We ran DFT-r2SCAN on a native oxygen interstitial (O_i) in wurtzite OZn (charge state 0) (remark: such values missed their lab check, which had only other elements) and found that its initial-state Zn 2p core-level shift (CLS) in binding energy vs. pristine bulk, mean over 2 atoms 1.9 Å from the defect centre is 0.11 eV, its initial-state shift in Zn 2p core-electron binding energy (ΔCEBE) from its perfect-crystal value, for a single atom 2.6 Å from the defect center is -0.11 eV, its initial-state shift in Zn 2p core-electron binding energy (ΔCEBE) from its perfect-crystal value, for a single atom 2.7 Å from the defect center is 0.08 eV, its initial-state shift in Zn 2p core-electron binding energy (ΔCEBE) from its perfect-crystal value, for a single atom 2.9 Å from the defect center is 0.00 eV and its initial-state shift in Zn 2p core-electron binding energy (ΔCEBE) from its perfect-crystal value, for a single atom 3.2 Å from the defect center is 0.00 eV.